Relaxed structures from a DFT study of interstitial H in amorphous In-Sn-Zn oxide (In:Sn:Zn = 4:1:1)

They can include metastable forms and reference structures, such as a clean host or a free molecule. Learned potentials proposed many of the starting structures, and made any amorphous part.

A periodic cell (HIn40O90Sn10Zn10, charge -1), relaxed in r2SCAN:
151
Lattice="12.4089 0 0 0 12.4089 0 0 0 12.4089" pbc="T T T"
O 5.315 10.589 0.086
In 11.433 1.153 0.3
O 8.324 5.773 0.389
O 1.498 2.259 0.499
In 4.943 0.247 0.773
O 7.13 0.401 0.789
O 11.244 3.226 0.787
In 5.446 8.322 0.837
In 0.931 10.863 0.78
In 3.124 3.603 1.152
O 1.466 4.919 1.335
Zn 8.669 7.574 1.295
Sn 2.248 7.978 1.313
O 2.839 11.714 1.414
O 10.636 7.353 1.546
O 10.05 10.376 1.48
O 6.325 3.384 1.718
In 7.549 10.927 1.683
O 12.398 0.018 1.832
O 5.78 6.455 1.782
O 10.023 1.161 1.93
O 3.963 1.791 1.921
In 8.032 1.916 1.882
O 7.313 8.852 2.027
O 3.87 8.972 2.051
O 0.824 9.224 2.078
In 1.872 0.989 2.261
In 7.367 5.099 2.314
O 5.638 11.637 2.666
In 11.211 8.941 2.822
Zn 10.481 11.923 2.813
O 8.99 3.592 2.931
In 11.099 2.794 2.994
O 2.4 6.825 3.047
O 3.551 4.284 3.137
In 3.717 10.824 3.149
O 8.463 6.574 3.2
In 4.464 6.214 3.336
In 1.395 4.753 3.403
O 1.029 2.538 3.51
In 5.222 2.807 3.477
O 8.443 11.483 3.584
O 7.087 1.577 3.806
O 6.036 4.816 4.038
O 11.973 7.352 4.042
O 11.665 4.526 4.084
O 11.381 10.715 4.11
O 2.157 12.247 4.082
In 10.207 6.077 4.207
In 7.412 8.148 4.168
O 9.659 8.53 4.337
O 2.532 9.404 4.425
O 10.461 1.614 4.64
O 5.288 7.731 4.601
In 6.575 11.979 4.654
Zn 2.174 1.705 4.925
O 4.138 1.855 4.919
In 1.46 7.558 4.885
In 8.584 2.68 4.975
In 0.917 10.782 5.026
O 4.771 10.89 5.059
In 9.375 10.416 5.22
O 1.583 5.44 5.405
O 9.004 4.685 5.532
O 7.368 9.749 5.543
Sn 4.161 9.087 5.663
In 6.683 5.042 5.955
Zn 11.006 8.267 5.981
O 6.646 2.877 6.055
O 7.779 6.866 6.205
O 0.372 8.983 6.182
In 12.203 4.652 6.305
O 0.424 12.384 6.341
O 10.867 6.348 6.368
Sn 11.065 1.038 6.483
O 2.961 7.652 6.549
O 9.741 11.917 6.53
O 6.841 0.07 6.805
In 4.537 2.596 6.776
O 2.406 2.026 6.895
O 4.654 4.767 6.903
O 2.557 10.615 6.871
O 12.154 2.678 6.995
O 9.4 2.238 7.091
Zn 2.891 5.741 7.228
O 9.679 9.103 7.172
O 5.26 9.198 7.32
Sn 9.221 5.659 7.423
In 7.493 8.542 7.434
Sn 2.198 0.036 7.466
Zn 1.583 9.116 7.703
In 7.413 1.969 7.81
O 7.601 4.565 7.918
O 1.163 4.95 7.994
In 5.597 11.213 7.971
O 4.118 0.341 8.069
O 10.738 4.61 8.353
In 8.987 11.684 8.477
O 10.931 0.534 8.556
In 1.243 2.88 8.579
O 5.577 2.686 8.674
In 5.731 5.031 8.849
O 6.374 7.209 8.809
O 7.483 10.212 8.766
Zn 10.341 8.591 8.94
O 9.113 7.01 8.971
In 4.438 8.07 9.01
O 1.21 0.53 9.091
In 10.312 2.554 9.15
O 3.888 5.995 9.222
O 2.278 8.109 9.247
O 0.615 10.246 9.236
O 8.475 1.164 9.479
In 12.185 5.52 9.59
O 4.597 10.008 9.735
O 10.272 10.427 9.72
O 3.013 2.525 9.76
Sn 11.959 11.83 9.847
O 6.151 12.282 9.832
Sn 4.669 1.279 9.893
O 11.841 7.621 9.907
O 12.218 2.587 10.195
H 9.477 3.638 10.352
O 6.784 5.033 10.615
In 7.759 6.885 10.634
Sn 1.022 8.815 10.602
In 6.501 10.249 10.741
O 1.309 4.779 10.774
In 1.836 1.406 11.071
In 3.039 5.776 11.118
O 3.578 0.202 11.268
Zn 7.553 0.948 11.265
Zn 3.691 10.657 11.341
O 6.451 8.239 11.433
O 10.464 12.332 11.358
O 11.125 5.497 11.514
O 5.649 1.832 11.552
O 9.434 8.245 11.626
O 0.571 12.234 11.569
Sn 9.954 10.34 11.834
O 11.86 9.559 11.892
O 8.081 10.832 11.92
O 4.196 4.312 12.007
O 2.204 9.673 11.97
In 6.218 3.746 12.069
Sn 11.255 7.416 12.083
In 9.599 4.213 12.168
O 0.9 7.359 12.169
O 8.204 2.71 12.275
Zn 0.355 4.176 12.365
O 3.606 7.274 12.406

A periodic cell (HIn40O90Sn10Zn10, charge -1), relaxed in HSE06:
151
Lattice="12.4089 0 0 0 12.4089 0 0 0 12.4089" pbc="T T T"
Zn 0.366 4.171 0.014
O 3.606 7.295 0.009
O 5.349 10.591 0.102
In 11.387 1.106 0.345
O 8.329 5.746 0.397
O 1.529 2.27 0.481
In 4.935 0.26 0.768
O 7.11 0.409 0.776
O 11.237 3.171 0.778
In 5.451 8.304 0.848
In 0.934 10.864 0.758
In 3.115 3.621 1.17
Zn 8.68 7.569 1.284
Sn 2.254 7.986 1.33
O 1.449 4.894 1.411
O 2.826 11.729 1.407
O 10.642 7.383 1.524
O 10.117 10.364 1.488
O 6.343 3.397 1.711
In 7.471 10.926 1.675
O 0.001 0.01 1.824
O 5.79 6.454 1.795
O 3.961 1.806 1.908
In 8.023 1.911 1.875
O 10.007 1.144 1.969
O 7.316 8.852 2.039
O 3.871 8.994 2.029
O 0.842 9.242 2.067
In 1.865 0.994 2.254
In 7.381 5.104 2.32
O 5.602 11.672 2.652
In 11.232 8.942 2.823
Zn 10.472 11.891 2.819
O 8.988 3.576 2.922
In 11.084 2.786 3.012
O 2.43 6.836 3.047
O 3.558 4.288 3.15
In 3.693 10.822 3.134
O 8.484 6.574 3.207
In 4.474 6.202 3.335
In 1.393 4.726 3.449
O 1.035 2.519 3.515
In 5.224 2.813 3.452
O 8.387 11.451 3.578
O 7.078 1.585 3.795
O 6.046 4.807 4.036
O 11.986 7.34 3.999
O 11.652 4.508 4.086
O 11.385 10.715 4.133
O 2.146 12.236 4.067
In 10.23 6.079 4.195
In 7.437 8.151 4.167
O 9.678 8.555 4.346
O 2.533 9.398 4.43
O 5.308 7.716 4.584
In 6.538 11.995 4.627
O 10.438 1.617 4.657
Zn 2.179 1.664 4.933
O 4.143 1.891 4.909
In 1.454 7.561 4.866
In 8.581 2.694 4.961
O 4.779 10.839 4.999
In 0.923 10.788 5.05
In 9.355 10.432 5.222
O 1.542 5.455 5.414
O 8.984 4.691 5.521
Sn 4.178 9.055 5.626
O 7.383 9.716 5.562
In 6.707 5.041 5.939
Zn 10.992 8.288 5.988
O 6.67 2.88 6.054
O 7.777 6.877 6.211
O 0.372 8.968 6.164
In 12.175 4.673 6.339
O 10.842 6.362 6.32
O 0.411 12.393 6.357
Sn 11.056 1.039 6.489
O 2.971 7.646 6.523
O 9.725 11.92 6.549
In 4.55 2.645 6.738
O 6.743 0.059 6.759
O 2.501 10.64 6.843
O 2.446 1.97 6.906
O 12.167 2.675 6.928
O 4.662 4.783 6.905
O 9.386 2.226 7.09
Zn 2.873 5.752 7.242
O 9.688 9.106 7.212
O 5.228 9.215 7.304
Sn 9.204 5.697 7.396
In 7.509 8.555 7.438
Sn 2.168 0.018 7.518
Zn 1.58 9.117 7.684
In 7.389 1.881 7.763
O 7.586 4.617 7.898
O 1.172 4.923 8.008
In 5.598 11.196 8.002
O 4.062 0.231 8.172
O 10.712 4.65 8.283
In 1.253 2.846 8.523
In 9.031 11.657 8.508
O 10.937 0.543 8.583
O 5.566 2.638 8.616
In 5.746 5.067 8.825
O 6.372 7.248 8.813
O 7.49 10.228 8.767
O 9.093 7.008 8.972
In 4.434 8.084 8.979
Zn 10.357 8.554 8.982
O 1.169 0.57 9.121
In 10.253 2.601 9.087
O 3.909 6.016 9.231
O 2.293 8.15 9.233
O 0.612 10.258 9.253
O 8.464 1.146 9.441
In 12.178 5.335 9.656
O 10.281 10.416 9.745
O 3.007 2.494 9.759
O 4.654 9.976 9.764
O 6.161 12.276 9.847
Sn 4.68 1.269 9.874
O 11.871 7.557 9.94
Sn 11.944 11.817 9.87
O 12.146 2.892 10.009
H 9.427 3.672 10.323
O 6.752 5.052 10.61
In 7.748 6.882 10.618
Sn 1.022 8.798 10.595
In 6.535 10.239 10.763
O 1.354 4.835 10.876
In 1.905 1.377 11.099
In 3.095 5.787 11.129
Zn 7.533 0.976 11.24
O 3.625 0.195 11.286
Zn 3.727 10.636 11.351
O 10.461 12.306 11.377
O 5.655 1.871 11.508
O 6.51 8.242 11.482
O 11.131 5.473 11.565
O 9.473 8.238 11.607
O 0.549 12.296 11.571
O 11.878 9.579 11.869
O 2.194 9.702 11.929
Sn 9.968 10.313 11.862
O 8.101 10.798 11.965
In 6.224 3.76 12.07
O 4.214 4.338 12.06
Sn 11.28 7.401 12.073
In 9.601 4.195 12.167
O 0.907 7.396 12.206
O 8.208 2.705 12.274

A periodic cell (HIn40O90Sn10Zn10, charge -1), relaxed in r2SCAN:
151
Lattice="12.4089 0 0 0 12.4089 0 0 0 12.4089" pbc="T T T"
In 9.611 4.215 0.139
O 5.294 10.589 0.078
In 11.387 1.077 0.314
O 8.255 5.858 0.324
O 1.589 2.259 0.491
In 4.932 0.235 0.772
O 7.133 0.401 0.826
O 11.366 3.119 0.798
In 5.409 8.344 0.827
In 0.922 10.85 0.778
In 3.169 3.601 1.153
O 1.497 4.912 1.344
Zn 8.627 7.618 1.282
Sn 2.22 7.965 1.323
O 2.835 11.703 1.411
O 9.975 10.386 1.476
O 10.587 7.342 1.559
O 6.309 3.396 1.691
In 7.569 10.938 1.694
O 12.387 -0.001 1.843
O 5.711 6.487 1.793
O 3.984 1.779 1.94
In 8.034 1.968 1.851
O 9.996 1.154 1.968
O 7.273 8.876 2.026
O 3.835 8.976 2.052
O 0.793 9.218 2.09
In 1.874 0.984 2.237
In 7.298 5.155 2.254
O 9.15 3.83 2.414
O 5.633 11.646 2.689
In 11.176 8.932 2.823
Zn 10.439 11.914 2.851
In 11.13 2.766 2.989
O 2.373 6.818 3.058
O 3.549 4.272 3.156
O 8.405 6.588 3.197
In 3.703 10.82 3.158
In 1.396 4.725 3.403
In 4.432 6.216 3.37
O 1.031 2.514 3.507
In 5.229 2.808 3.473
O 8.423 11.479 3.63
O 7.17 1.654 3.788
O 6.028 4.804 4.018
O 11.656 4.5 4.07
In 10.163 6.011 4.131
O 11.921 7.334 4.055
O 11.354 10.701 4.112
O 2.139 12.224 4.073
In 7.377 8.156 4.165
O 9.618 8.537 4.316
O 2.504 9.388 4.425
O 5.26 7.731 4.619
O 10.448 1.617 4.655
In 6.555 11.968 4.662
Zn 2.203 1.673 4.897
O 4.173 1.809 4.907
In 1.427 7.539 4.886
In 0.889 10.753 5.012
In 8.574 2.562 5.116
O 4.751 10.877 5.073
In 9.355 10.388 5.257
O 8.939 4.596 5.428
O 1.562 5.423 5.402
O 7.348 9.717 5.574
Sn 4.118 9.081 5.684
In 6.678 4.984 5.932
Zn 10.976 8.203 5.938
O 6.622 2.814 6.095
O 7.779 6.804 6.22
O 0.338 8.952 6.181
In 12.183 4.642 6.298
O 10.795 6.278 6.313
O 0.411 12.333 6.353
Sn 11.074 1.018 6.514
O 2.93 7.628 6.554
O 9.755 11.893 6.553
O 6.847 0.051 6.792
In 4.531 2.54 6.785
O 2.404 1.977 6.861
O 12.169 2.659 6.938
O 4.638 4.723 6.886
O 2.555 10.557 6.882
O 9.387 2.193 7.138
Zn 2.868 5.719 7.242
O 9.674 9.046 7.164
O 5.241 9.17 7.323
Sn 9.194 5.627 7.423
In 7.481 8.491 7.447
Sn 2.199 12.397 7.452
Zn 1.546 9.071 7.71
In 7.39 1.939 7.879
O 7.596 4.511 7.899
O 4.121 0.323 8.031
O 1.129 4.936 7.998
In 5.596 11.184 7.951
O 10.705 4.569 8.351
In 1.255 2.857 8.513
In 8.979 11.654 8.491
O 10.935 0.54 8.584
O 5.56 2.662 8.698
In 5.71 5.015 8.818
O 6.349 7.181 8.811
O 7.473 10.181 8.756
Zn 10.328 8.547 8.941
O 9.082 6.978 8.977
In 4.413 8.049 9.006
O 1.217 0.468 9.08
In 10.294 2.526 9.25
O 3.863 5.97 9.196
O 0.589 10.188 9.24
O 2.252 8.072 9.261
O 8.456 1.1 9.505
In 12.131 5.425 9.643
O 3.008 2.505 9.717
O 4.573 9.981 9.737
O 10.268 10.396 9.705
Sn 11.962 11.79 9.842
O 6.121 12.248 9.801
Sn 4.642 1.239 9.891
O 11.807 7.558 9.943
O 12.299 2.6 10.148
H 9.618 3.518 10.55
O 6.747 4.997 10.577
Sn 0.994 8.768 10.619
In 7.745 6.828 10.67
In 6.479 10.22 10.729
O 1.307 4.804 10.804
In 1.795 1.428 11.038
In 3.057 5.765 11.111
O 3.529 0.187 11.249
Zn 7.565 0.865 11.292
Zn 3.662 10.65 11.33
O 10.437 12.304 11.339
O 6.446 8.226 11.441
O 5.636 1.762 11.56
O 11.073 5.441 11.603
O 9.416 8.254 11.631
O 0.544 12.241 11.573
Sn 9.925 10.32 11.819
O 11.835 9.554 11.902
O 8.059 10.882 11.872
In 6.232 3.683 12.014
O 4.217 4.297 11.987
O 2.178 9.659 11.966
Sn 11.22 7.381 12.094
O 8.21 2.705 12.227
O 0.86 7.35 12.207
Zn 0.404 4.135 12.38
O 3.577 7.279 12.398

A periodic cell (HIn40O90Sn10Zn10, charge -1), relaxed in HSE06:
151
Lattice="12.4089 0 0 0 12.4089 0 0 0 12.4089" pbc="T T T"
Zn 0.414 4.128 0.021
O 3.575 7.288 0.006
O 5.321 10.596 0.092
In 9.612 4.209 0.165
In 11.35 1.044 0.347
O 8.257 5.85 0.323
O 1.608 2.264 0.477
In 4.936 0.25 0.764
O 7.134 0.408 0.806
O 11.36 3.078 0.794
In 5.416 8.328 0.838
In 0.925 10.848 0.755
In 3.156 3.613 1.176
Zn 8.642 7.621 1.274
Sn 2.225 7.971 1.337
O 1.479 4.882 1.416
O 2.823 11.715 1.402
O 10.6 7.367 1.538
O 10.024 10.371 1.491
O 6.332 3.408 1.686
In 7.517 10.937 1.687
In 8.034 1.964 1.843
O 5.723 6.485 1.805
O 12.396 12.396 1.828
O 3.986 1.79 1.927
O 9.989 1.144 2.003
O 7.279 8.875 2.04
O 3.837 8.994 2.03
O 0.809 9.231 2.078
In 1.865 0.982 2.229
In 7.312 5.162 2.262
O 9.157 3.823 2.39
O 5.611 11.683 2.671
In 11.197 8.933 2.825
Zn 10.441 11.884 2.85
In 11.122 2.759 3.002
O 2.4 6.827 3.058
In 3.687 10.818 3.136
O 3.556 4.275 3.171
O 8.431 6.587 3.203
In 5.236 2.813 3.45
In 1.394 4.7 3.448
In 4.441 6.203 3.364
O 1.04 2.496 3.507
O 8.375 11.456 3.627
O 7.177 1.672 3.78
O 6.039 4.796 4.017
O 11.931 7.327 4.022
O 11.646 4.481 4.076
In 10.186 6.01 4.129
O 11.366 10.701 4.131
O 2.135 12.214 4.058
In 7.404 8.154 4.165
O 9.636 8.564 4.324
O 2.505 9.38 4.427
O 5.28 7.712 4.599
In 6.52 11.978 4.636
O 10.432 1.625 4.674
Zn 2.217 1.638 4.9
O 4.186 1.844 4.901
In 1.42 7.541 4.87
In 0.902 10.76 5.037
O 4.76 10.821 5.003
In 8.575 2.575 5.116
In 9.336 10.403 5.257
O 8.928 4.598 5.415
O 1.518 5.437 5.409
Sn 4.136 9.046 5.64
O 7.362 9.684 5.59
In 6.708 4.982 5.916
Zn 10.964 8.226 5.942
O 6.646 2.815 6.102
O 7.78 6.816 6.221
O 0.339 8.939 6.166
In 12.157 4.66 6.339
O 10.77 6.295 6.272
O 0.398 12.349 6.364
Sn 11.065 1.017 6.523
O 2.941 7.621 6.525
O 9.736 11.896 6.568
O 6.75 0.034 6.747
In 4.544 2.59 6.755
O 2.494 10.593 6.846
O 2.439 1.936 6.87
O 12.173 2.655 6.897
O 4.651 4.739 6.891
O 9.369 2.178 7.141
O 9.68 9.049 7.202
Zn 2.855 5.731 7.257
O 5.202 9.191 7.306
Sn 9.183 5.67 7.409
In 7.491 8.502 7.451
Sn 2.167 12.392 7.499
Zn 1.542 9.086 7.695
In 7.361 1.837 7.839
O 7.586 4.567 7.878
O 1.147 4.909 8.008
In 5.587 11.166 7.983
O 4.066 0.229 8.121
O 10.7 4.62 8.278
In 1.263 2.829 8.473
In 9.018 11.614 8.516
O 10.936 0.545 8.607
O 5.552 2.613 8.648
In 5.729 5.06 8.792
O 6.342 7.219 8.808
O 7.473 10.19 8.758
O 9.059 6.977 8.988
In 4.404 8.063 8.977
Zn 10.336 8.513 8.983
O 1.172 0.519 9.104
In 10.239 2.571 9.181
O 3.88 5.991 9.207
O 2.259 8.115 9.245
O 0.589 10.211 9.261
O 8.439 1.056 9.467
O 3.001 2.478 9.722
In 12.136 5.259 9.698
O 10.276 10.384 9.732
O 4.619 9.951 9.763
O 6.122 12.237 9.816
Sn 4.651 1.229 9.876
Sn 11.942 11.784 9.867
O 12.217 2.864 9.997
O 11.832 7.505 9.973
H 9.497 3.547 10.449
O 6.703 5.018 10.577
Sn 0.991 8.758 10.613
In 7.739 6.82 10.675
In 6.505 10.21 10.75
O 1.344 4.857 10.896
In 1.859 1.399 11.063
In 3.109 5.768 11.124
O 3.571 0.182 11.265
Zn 7.551 0.902 11.265
Zn 3.693 10.633 11.342
O 10.434 12.275 11.365
O 5.646 1.792 11.525
O 6.488 8.226 11.48
O 11.072 5.411 11.638
O 9.458 8.241 11.62
O 0.527 12.297 11.569
O 11.855 9.579 11.884
O 2.171 9.678 11.932
Sn 9.941 10.292 11.85
O 8.076 10.819 11.924
In 6.235 3.695 12.016
O 4.229 4.311 12.041
Sn 11.242 7.355 12.083
O 8.22 2.715 12.223
O 0.864 7.383 12.236

A periodic cell (HIn40O90Sn10Zn10, charge +1), relaxed in r2SCAN:
151
Lattice="12.4089 0 0 0 12.4089 0 0 0 12.4089" pbc="T T T"
O 5.361 10.462 0.12
In 11.376 1.263 0.258
O 1.44 2.181 0.456
O 8.382 5.599 0.452
O 7.065 0.365 0.78
In 5.473 8.217 0.803
In 0.897 10.812 0.779
In 4.937 0.108 0.915
O 11.333 3.352 1.121
In 3.043 3.503 1.138
O 1.468 4.91 1.21
Sn 2.286 7.934 1.238
Zn 8.716 7.467 1.273
O 2.824 11.639 1.436
O 5.766 6.171 1.532
O 10.703 7.298 1.539
O 10.021 10.276 1.465
O 6.409 3.298 1.649
In 7.549 10.834 1.676
O 12.36 0.005 1.76
O 10.017 1.129 1.929
O 3.948 1.733 1.903
In 8.032 1.817 1.903
O 7.314 8.736 1.994
O 0.819 9.115 2.008
O 3.912 8.858 2.051
In 1.822 0.923 2.277
In 7.458 4.991 2.379
O 5.647 11.505 2.693
Zn 10.509 11.851 2.726
In 11.228 8.879 2.847
O 8.97 3.502 2.98
O 2.397 6.778 2.988
In 11.143 2.731 3.099
O 3.558 4.239 3.057
In 4.488 6.155 3.205
O 8.502 6.535 3.192
In 3.688 10.736 3.174
In 1.4 4.758 3.318
In 5.223 2.754 3.435
O 1.048 2.521 3.516
O 8.46 11.434 3.55
O 7.05 1.5 3.803
O 6.028 4.78 3.998
O 11.706 4.518 4.129
O 11.957 7.309 4.139
O 11.421 10.689 4.089
O 2.136 12.215 4.078
In 7.484 8.133 4.168
In 10.21 6.032 4.259
O 9.676 8.501 4.341
O 5.345 7.639 4.508
O 2.56 9.376 4.454
O 10.475 1.663 4.74
In 6.596 11.878 4.677
O 4.105 1.85 4.896
In 1.496 7.55 4.856
Zn 2.16 1.648 4.952
In 8.554 2.663 4.982
In 0.927 10.821 5.128
O 4.764 10.834 5.069
In 9.441 10.417 5.215
O 1.677 5.417 5.345
O 9.024 4.682 5.544
O 7.389 9.759 5.521
Sn 4.261 8.985 5.601
In 6.636 5.085 5.934
O 6.642 2.899 6.003
Zn 11.045 8.177 6.004
In 12.319 4.614 6.221
O 7.778 6.875 6.162
O 0.392 8.97 6.178
O 0.436 0.144 6.354
O 2.995 7.66 6.527
O 9.746 11.957 6.525
Sn 11.062 1.113 6.584
O 10.937 6.243 6.568
In 4.527 2.673 6.696
O 6.775 0.034 6.838
O 4.642 4.818 6.885
O 2.439 10.771 6.875
O 2.424 2.107 6.951
O 9.354 2.26 7.128
O 9.711 9.133 7.108
Zn 2.9 5.783 7.182
O 12.085 2.803 7.292
O 5.247 9.179 7.319
Sn 9.186 5.596 7.445
In 7.499 8.528 7.424
Sn 2.131 0.146 7.622
Zn 1.641 9.153 7.649
In 7.359 1.925 7.757
O 7.52 4.585 7.889
O 1.116 5.078 7.957
In 5.508 11.199 8.021
O 4.033 0.294 8.304
In 8.971 11.635 8.438
O 10.899 0.531 8.62
O 5.543 2.701 8.563
In 1.443 3.079 8.663
O 10.348 4.547 8.792
O 6.328 7.172 8.786
O 7.459 10.191 8.758
In 5.687 5.011 8.881
O 9.061 7.099 8.863
Zn 10.374 8.608 8.859
In 4.414 8.026 9.007
O 1.066 0.839 9.189
In 10.145 2.471 9.237
O 2.272 8.128 9.185
O 0.679 10.357 9.219
O 3.811 5.94 9.262
O 8.43 1.152 9.47
In 12.034 5.559 9.501
O 10.265 10.394 9.706
O 11.838 7.649 9.838
O 4.596 9.968 9.758
O 3.087 2.496 9.887
Sn 11.919 11.824 9.909
O 6.175 12.257 9.909
Sn 4.838 1.397 9.978
O 1.146 4.46 10.533
In 7.8 6.876 10.541
Sn 1.034 8.852 10.535
O 6.838 5.033 10.62
In 6.507 10.154 10.735
O 11.208 2.673 11.008
In 2.765 5.756 11.087
Zn 7.546 0.614 11.241
In 2.033 1.219 11.151
O 3.848 0.24 11.416
O 6.028 2.227 11.361
O 6.519 8.173 11.431
Zn 3.741 10.625 11.392
O 10.53 12.203 11.435
O 11.151 5.517 11.49
O 0.679 12.138 11.535
O 9.44 8.182 11.644
H 7.717 2.704 11.686
Sn 9.944 10.265 11.826
O 3.946 4.271 11.917
O 11.88 9.49 11.865
O 8.086 10.882 11.864
O 0.979 7.26 11.994
O 2.218 9.638 11.959
Sn 11.31 7.41 12.076
O 8.555 2.538 12.172
In 5.949 4.219 12.242
Zn 0.331 4.04 12.307
In 9.82 4.18 12.337
O 3.618 7.202 12.33

A periodic cell (HIn40O90Sn10Zn10, charge +1), relaxed in HSE06:
151
Lattice="12.4089 0 0 0 12.4089 0 0 0 12.4089" pbc="T T T"
Zn 0.412 4.153 -0.001
In 11.447 1.32 0.142
O 5.477 10.696 0.076
O 1.554 2.267 0.448
O 8.235 5.952 0.435
In 9.758 4.514 0.547
In 4.942 0.373 0.713
In 0.962 10.819 0.727
O 7.218 0.513 0.77
In 5.428 8.189 0.869
O 11.411 3.278 1.011
In 3.109 3.647 1.184
Zn 8.669 7.7 1.34
Sn 2.264 7.912 1.296
O 2.823 11.734 1.334
O 1.485 4.953 1.382
O 10.613 7.304 1.54
O 10.039 10.265 1.48
O 0.005 0.07 1.632
In 7.294 10.963 1.603
O 6.405 3.383 1.67
O 10.076 1.2 1.935
O 3.952 1.849 1.899
In 8.119 1.967 1.901
O 5.689 6.411 1.892
O 3.862 8.992 1.961
O 0.836 9.167 2.017
O 7.249 8.883 2.065
In 1.857 0.994 2.188
In 7.303 5.165 2.36
O 9.117 3.856 2.514
Zn 10.685 11.862 2.497
O 5.501 11.851 2.597
In 11.292 8.813 2.859
In 11.215 2.695 3.086
O 2.413 6.828 3.076
In 3.669 10.82 3.062
O 3.533 4.256 3.199
O 8.447 6.599 3.294
In 5.226 2.818 3.417
In 1.364 4.763 3.434
O 1.063 2.512 3.509
In 4.416 6.16 3.469
O 8.14 11.518 3.488
O 7.176 1.74 3.806
O 11.415 10.712 3.936
O 11.99 7.144 3.977
O 2.126 12.224 3.992
O 6.043 4.752 4.08
O 11.655 4.438 4.199
In 7.34 8.117 4.2
In 10.171 5.998 4.303
O 9.781 8.518 4.425
O 2.474 9.395 4.386
O 5.255 7.696 4.648
In 6.388 12.162 4.586
O 10.438 1.674 4.744
In 9.289 10.485 4.824
Zn 2.292 1.621 4.858
O 4.277 1.745 4.889
In 1.404 7.547 4.887
O 4.794 10.78 4.885
In 0.887 10.788 4.993
In 8.549 2.533 5.24
O 1.578 5.409 5.444
O 9 4.553 5.568
Sn 4.093 9.083 5.617
O 7.475 9.616 5.602
In 6.717 4.945 5.99
Zn 10.884 8.276 6.118
O 0.278 8.97 6.124
O 6.682 2.782 6.235
O 0.41 0 6.302
In 12.208 4.585 6.305
O 7.822 6.765 6.269
O 9.854 11.732 6.315
Sn 11.039 0.95 6.532
O 10.832 6.253 6.503
O 2.899 7.659 6.505
O 6.719 0.044 6.693
In 4.58 2.603 6.723
O 2.44 1.984 6.843
O 2.472 10.645 6.785
O 4.637 4.754 6.863
O 9.292 1.975 7.205
O 12.008 2.646 7.219
Zn 2.864 5.74 7.188
O 5.166 9.228 7.285
In 7.394 8.44 7.432
O 9.644 8.99 7.442
Sn 2.148 0.023 7.49
Sn 9.176 5.581 7.535
Zn 1.498 9.148 7.653
O 7.529 4.581 7.961
O 1.05 4.886 8.026
In 5.612 11.199 7.955
In 7.332 1.728 8.057
In 9.281 10.986 8.125
O 4.034 0.219 8.176
O 10.753 0.293 8.547
In 1.317 2.858 8.532
O 5.476 2.708 8.659
O 10.516 4.476 8.673
O 7.455 10.167 8.73
In 5.665 5.059 8.832
O 6.284 7.238 8.84
O 1.071 0.652 9.024
In 4.37 8.096 8.962
O 9.055 6.849 9.126
In 10.309 2.413 9.176
O 3.799 5.989 9.179
O 2.273 8.178 9.192
Zn 10.268 8.373 9.215
O 0.62 10.265 9.214
O 6.348 0.119 9.559
In 12.079 5.438 9.667
O 2.956 2.479 9.776
O 4.718 10.007 9.784
O 10.338 10.295 9.803
Sn 4.672 1.296 9.86
O 8.445 1.862 9.908
Sn 11.925 11.801 9.886
O 11.897 7.53 9.958
O 11.871 2.285 10.592
O 6.627 5.038 10.635
Sn 1.042 8.828 10.583
O 1.251 4.661 10.74
In 6.588 10.072 10.727
In 7.763 6.742 10.775
In 1.875 1.303 11.086
In 2.992 5.71 11.079
O 3.661 0.178 11.226
Zn 7.566 0.597 11.202
H 8.512 2.722 11.263
Zn 3.776 10.631 11.412
O 10.536 12.239 11.43
O 5.678 1.8 11.532
O 0.696 12.095 11.469
O 11.067 5.484 11.639
O 6.551 8.187 11.563
O 9.502 8.271 11.607
O 8.101 10.956 11.79
O 11.904 9.519 11.893
O 2.267 9.617 11.938
Sn 9.965 10.316 11.87
O 4.141 4.262 11.99
In 6.165 3.719 12.051
O 0.943 7.324 12.145
Sn 11.312 7.425 12.111
O 8.425 3.071 12.194
O 3.609 7.173 12.402
